crystal	space group	theory	remark	result	measured
Hg2STe	P3m1	PBE+D3(BJ)	without LO-TO splitting	highest Γ-point phonon frequency 234 cm-1	-
wurtzite GaN	P63mc	PW91	-	formation enthalpy -0.43 eV/atom	formation enthalpy = -160 kJ/mol, or -0.85 eV/atom